Calculated properties

| Crystal | Symmetry | Functional | Remark | Result |
|---|---|---|---|---|
| ZnHg3S3Te | R3m | r²SCAN+rVV10 | doubtful: the gap is so narrow that the bands may be inverted | hole effective mass mh* harmonically averaged over directions 0.092 m_e |
| Cs5F4Br | C2/m | AM05 | doubtful | hole effective mass mh* harmonically averaged over directions 2.946 m_e |
| Ta2AgLiO6 | R3 | OFR2 | doubtful | hole effective mass mh* harmonically averaged over directions 1.912 m_e |
| RhHfLiSi | F-43m | SCAN | doubtful | hole effective mass mh* harmonically averaged over directions 0.851 m_e |
| LiN3 | I4/mcm | r2SCAN | - | hole effective mass mh* harmonically averaged over directions 1.295 m_e |
| Zn4CdBeS2TeSe3 | P1 | r2SCAN | - | hole effective mass mh* harmonically averaged over directions 0.347 m_e; highest Γ-point phonon frequency of the simulation cell 482.0 cm-1; formation energy referenced to the C2 phases of Be2Zn4S2TeSe3 and Cd2Zn4S2TeSe3 -7.768 meV per atom |
| zinc indium selenide | R3m | r²SCAN+D3(BJ) | - | hole effective mass mh* harmonically averaged over directions 0.230 m_e |
| Na8SeO3 | Pm-3m | LDA | doubtful | hole effective mass mh* harmonically averaged over directions 1.775 m_e |
| SnGeSi8 | Cm | PBEsol | doubtful: the gap is so narrow that the bands may be inverted | hole effective mass mh* harmonically averaged over directions 0.197 m_e |
| TaBaN3 | Cmcm | r2SCAN | - | hole effective mass mh* harmonically averaged over directions 0.782 m_e; highest Γ-point phonon frequency of the simulation cell 1136 cm-1 |
| AgLaF4 | P4/mmm | PBEsol+D3(BJ) | doubtful | hole effective mass mh* harmonically averaged over directions 5.958 m_e |
| LiCa2O2Br | R-3m | r2SCAN | - | hole effective mass mh* harmonically averaged over directions 1.064 m_e |
| AlGa3TeSe2S | Pm | r²SCAN+D3(BJ) | - | hole effective mass mh* harmonically averaged over directions 0.399 m_e; highest Γ-point phonon frequency of the simulation cell 430.3 cm-1; formation energy referenced to the Pm phases of Ga4TeSe2S and Al4TeSe2S 2.809 meV per atom |
| Al5N2PAs2 | Cm | PBEsol | - | hole effective mass mh* harmonically averaged over directions 0.422 m_e |
| Tl2PtBr4Cl2 | I4/mmm | WC | doubtful | hole effective mass mh* harmonically averaged over directions 0.925 m_e |
| CdNaKSiS2Se2 | P1 | r²SCAN+D3(BJ) | - | hole effective mass mh* harmonically averaged over directions 0.903 m_e |
| Be2SiGeP3Sb | P1 | PBEsol+SOC | doubtful: the gap is so narrow that the bands may be inverted | hole effective mass mh* harmonically averaged over directions 0.224 m_e |
| K4NaCsI6 | C2/m | PBEsol | - | hole effective mass mh* harmonically averaged over directions 1.077 m_e; shear modulus (VRH average) 5.89 GPa; E_VRH 15.15 GPa; highest Γ-point phonon frequency of the simulation cell 131.3 cm-1; formation energy referenced to the P-3m1 phases of NaK2I3 and CsK2I3 12.57 meV per atom; VRH Poisson's ratio 0.287 |
| Ga2Ag2Te3S | C2 | MS-PBEl | - | hole effective mass mh* harmonically averaged over directions 0.179 m_e |
| Hg3CdF8 | Pm | PBEsol | doubtful | hole effective mass mh* harmonically averaged over directions 4.718 m_e |
| Ga2InTeSe2 | P3m1 | TASK | - | hole effective mass mh* harmonically averaged over directions 0.366 m_e |
| CsFrBr2Cl2 | P-1 | HSE06 | doubtful | hole effective mass mh* harmonically averaged over directions 1.901 m_e |
| HgMgS2 | R3m | GLLB-SC | - | hole effective mass mh* harmonically averaged over directions 0.409 m_e |
| Mg5STe4 | R3m | PBEsol | - | hole effective mass mh* harmonically averaged over directions 0.474 m_e; shear modulus (VRH average) 12.22 GPa; E_VRH 33.15 GPa; second-order elastic constant C11 57.70 GPa; second-order elastic constant C12 29.30 GPa |
| MnCaBrCl5 | P1 | rVV10 | - | hole effective mass mh* harmonically averaged over directions 1.731 m_e; shear modulus (VRH average) 5.68 GPa; E_VRH 15.23 GPa; highest Γ-point phonon frequency of the simulation cell 324.6 cm-1; largest single-site spin moment (m_max) 2.819 μ_B; formation energy referenced to the C2 phases of CaMnCl6 and CaMnBr6 -2.050 meV per atom |
| Al5ScN6 | P3m1 | HSE06 | doubtful | hole effective mass mh* harmonically averaged over directions 1.442 m_e |
| La2RbCsO4 | P-6m2 | PBEsol | - | hole effective mass mh* harmonically averaged over directions 1.546 m_e; shear modulus (VRH average) 31.52 GPa; E_VRH 82.37 GPa; second-order elastic constant C11 153.8 GPa; second-order elastic constant C12 59.00 GPa |
| PbCaSr2S4 | P2/m | PBEsol | - | hole effective mass mh* harmonically averaged over directions 0.579 m_e; shear modulus (VRH average) 33.96 GPa; E_VRH 84.96 GPa; VRH Poisson's ratio 0.251; longitudinal wave speed cL in a polycrystal 4.765 km/s |
| LiNbO3-type magnesium metatitanate | - | LDA | - | hole effective mass mh* harmonically averaged over directions 1.740 m_e |
| gallium antimonate | P2/c | r2SCAN | doubtful | hole effective mass mh* harmonically averaged over directions 4.825 m_e |
| Rb2CsBr3 | P-3m1 | PBEsol | - | hole effective mass mh* harmonically averaged over directions 1.359 m_e; shear modulus (VRH average) 6.48 GPa; E_VRH 16.75 GPa; second-order elastic constant C11 21.53 GPa; second-order elastic constant C12 7.47 GPa |
| GaYN2 | I-42d | LDA | - | hole effective mass mh* harmonically averaged over directions 1.022 m_e |